formula & space group & system & functional & remark & result \\
\hline
tetragonal V$_2$Pd & P4/nmm & at 2 GPa & vdW-DF-cx & - & volume 13.5 Å³ per atom \\
hexagonal LuHAt$_2$ & P6$_3$/mmc & - & r2SCAN+D3(BJ) & without LO-TO splitting & top optical phonon 873 cm⁻¹ \\